## LaCN2Br in P21/m
PBE0@PBE results
calculated electronic band gap: 6.03 eV

## orthorhombic La$_2$Y$_2$GePTe$_2$ in No. 35, (2,2) superlattice
HSE06 results
calculated electronic band gap: 0.00 eV

## monoclinic MgPb$_2$SnSe$_4$ in No. 12
HSE06 results
calculated electronic band gap: 0.74 eV

## monoclinic Mg$_2$Cd$_2$Hg$_2$S$_4$TeSe in No. 8, (1,1) superlattice
r2SCAN+rVV10 results
calculated electronic band gap: 1.06 eV

## tetragonal Cd$_4$Ag in No. 87
rSCAN results
calculated electronic band gap: 0.00 eV

## orthorhombic CdSiAsP in No. 24, (1,1) superlattice
PBEsol results
calculated electronic band gap: 1.11 eV

## tetragonal TiNbMoRu$_4$Ag in No. 123, (1,1) superlattice
BLYP results
calculated electronic band gap: 0.00 eV

## HfTiBr3Cl3 in P31m, 1 + 1 superlattice
HSE06+D3(BJ) results
remark: doubtful
calculated electronic band gap: 1.46 eV

## monoclinic La$_2$Ir$_3$NiAs$_2$P$_2$ in No. 3, (2,2) superlattice
PBEsol+DMFT results
calculated electronic band gap: 0.00 eV

## tetragonal Ca$_6$Mg$_2$CN in No. 123, (2,2) superlattice
PBEsol results
calculated electronic band gap: 0.00 eV

## tetragonal IrRh$_2$Ga$_3$ in No. 123
r2SCAN+SOC results
calculated electronic band gap: 0.00 eV

## tetragonal LaCdSi in No. 109
TASK results
calculated electronic band gap: 0.00 eV

## 1T-CrTe2 in P-3m1
HSE06 results
calculated electronic band gap: 0.00 eV

## rhombohedral MnAsTe$_2$ in No. 166, (2,2) superlattice
PBEsol results
calculated electronic band gap: 0.00 eV

## hexagonal SnTe$_2$ in No. 186
optB86b-vdW results
calculated electronic band gap: 0.00 eV

## monoclinic SiGeS$_4$ in No. 4
DD-r2SCANH results
calculated electronic band gap: 4.63 eV

## trigonal MoWO$_6$ in No. 143, (2,2) superlattice
HSE06 results
calculated electronic band gap: 3.51 eV

## monoclinic SnPtSSe$_3$ in No. 8
HSE12s results
calculated electronic band gap: 1.17 eV

## hexagonal Ba$_2$Co$_3$Rh$_3$Pb$_4$ in No. 191, (2,2) superlattice
LDA results
calculated electronic band gap: 0.00 eV

## Sn₂Cd₂SeSTe₂ in #6
HSE06 results
calculated electronic band gap: 0.00 eV

## tetragonal Cu$_2$AlGaS$_4$ in No. 82, (1,1) superlattice
BEEF-vdW results
calculated electronic band gap: 1.22 eV

## Y2CS in R3m
HSE06 results
calculated electronic band gap: 1.10 eV

## rhombohedral Ta$_3$Nb$_3$Te$_2$ in No. 148, (2,2) superlattice
HSEsol results
calculated electronic band gap: 0.00 eV

## hexagonal InSn in No. 187, (1,1) superlattice
LDA results
calculated electronic band gap: 0.00 eV
measured: InSn (phase not stated): band gap 0 eV (a metal, no gap)